## Au2GeSe4Zn (space group I-42m)
r2SCAN results
calculated density: 7.156 g/cm^3
⟨d_NN⟩: 2.471 Å
unit-cell parameter a: 5.684 Å
cell length c: 12.18 Å
average distance from the Au site to its 4 nearest neighbors: 2.590 Å

## HfMgB4 (space group P6/mmm), 2 + 2 superlattice
PBEsol results
calculated density: 7.029 g/cm^3
⟨d_NN⟩: 2.023 Å
unit-cell parameter a: 3.099 Å
cell length c: 13.98 Å
average bond length from Mg to its 12 closest atoms: 2.518 Å
average bond length from Hf to its 12 closest atoms: 2.484 Å

## HgPRb (space group P4/nmm)
r2SCAN results
calculated density: 6.192 g/cm^3
⟨d_NN⟩: 3.008 Å
unit-cell parameter a: 4.599 Å
cell length c: 8.041 Å
average distance from the Hg site to its 4 nearest neighbors: 2.777 Å

## Co6Ga3NbTi2 (space group Immm)
r2SCAN results
calculated density: 8.353 g/cm^3
⟨d_NN⟩: 2.515 Å
unit-cell parameter a: 4.128 Å
unit-cell edge length b: 5.843 Å
cell length c: 12.39 Å
average bond length from Ti to its 8 closest atoms: 2.524 Å

## HfMgO6Y2 (space group R-3)
HSE06 results
calculated density: 6.266 g/cm^3
⟨d_NN⟩: 2.110 Å
unit-cell parameter a: 5.600 Å
cell length c: 13.95 Å
average distance from the Y site to its 3 nearest neighbors: 2.210 Å

## AgC2Rb (space group P4/mmm)
r2SCAN results
calculated density: 3.371 g/cm^3
⟨d_NN⟩: 1.937 Å
unit-cell parameter a: 4.497 Å
cell length c: 5.294 Å
average distance from the Rb site to its 8 nearest neighbors: 3.240 Å

## Al2CaMg4Sn2Sr (space group Amm2)
r2SCAN results
calculated density: 3.301 g/cm^3
⟨d_NN⟩: 2.906 Å
unit-cell parameter a: 6.492 Å
unit-cell edge length b: 6.498 Å
cell length c: 12.31 Å
average distance from the Al site to its 5 nearest neighbors: 2.812 Å

## GaInY (space group P3m1)
PBEsol results
calculated density: 6.861 g/cm^3
⟨d_NN⟩: 2.812 Å
unit-cell parameter a: 4.600 Å
cell length c: 3.611 Å
average distance from the Y site to its 12 nearest neighbors: 3.215 Å

## Hg4S4TeZn (space group Imm2)
r2SCAN results
calculated density: 7.096 g/cm^3
⟨d_NN⟩: 2.540 Å
unit-cell parameter a: 4.194 Å
unit-cell edge length b: 4.200 Å
cell length c: 29.86 Å
average distance from the Hg site to its 4 nearest neighbors: 2.628 Å

## BaPt4Cd (space group F-43m), +2% biaxial strain in the (001) plane
r2SCAN results
calculated density: 14.33 g/cm^3
⟨d_NN⟩: 2.869 Å
minimum first-shell distance around Ba: 3.198 Å
first-shell Ba bond distance (max.): 3.386 Å
ε_⊥ (normal to the (001) plane): -2.307 %

## AlBiO4 (space group P3_121)
r2SCAN results
calculated density: 5.401 g/cm^3
⟨d_NN⟩: 1.798 Å
unit-cell parameter a: 5.141 Å
cell length c: 12.09 Å
average distance from the Bi site to its 4 nearest neighbors: 1.992 Å

## AsCa2ClMg2Te2 (space group Imm2)
r2SCAN results
calculated density: 3.762 g/cm^3
⟨d_NN⟩: 2.830 Å
unit-cell parameter a: 5.868 Å
unit-cell edge length b: 6.013 Å
cell length c: 12.37 Å
average distance from the Te site to its 6 nearest neighbors: 3.032 Å

## Au2Ge2MgSr (space group P-3m1)
r2SCAN results
calculated density: 8.506 g/cm^3
⟨d_NN⟩: 2.750 Å
unit-cell parameter a: 4.434 Å
cell length c: 7.467 Å
average distance from the Au site to its 3 nearest neighbors: 2.577 Å

## AlGaSe2 (space group P-6m2)
HSE06+D3 results
calculated density: 4.189 g/cm^3
⟨d_NN⟩: 2.448 Å
unit-cell parameter a: 3.749 Å
cell length c: 16.59 Å
average distance from the Se site to its 3 nearest neighbors: 2.450 Å

## I6SrTh (space group R-3)
r2SCAN results
calculated density: 4.704 g/cm^3
⟨d_NN⟩: 3.108 Å
unit-cell parameter a: 7.809 Å
cell length c: 21.68 Å
average distance from the I site to its 2 nearest neighbors: 3.191 Å

## PtV5 (space group Cmmm)
PBEsol results
calculated density: 9.437 g/cm^3
⟨d_NN⟩: 2.509 Å
unit-cell parameter a: 4.284 Å
unit-cell edge length b: 12.27 Å
cell length c: 3.012 Å
mean first-shell distance at the V site: 2.721 Å